Simulation summary

r2SCAN+rVV10 with HSE06 band edges gives F-43m ZnSe(100) on R-3m NaN3(01-12) an E$_v$(film) - E$_v$(substrate) of 1.35 eV and an E$_c$(film) - E$_c$(substrate) of -1.54 eV.
r2SCAN+rVV10 with HSE06 band edges gives BaS (100) on top of Mg$_2$Si (110) an E$_v$(film) - E$_v$(substrate) of -2.45 eV and an E$_c$(film) - E$_c$(substrate) of 0.0777 eV.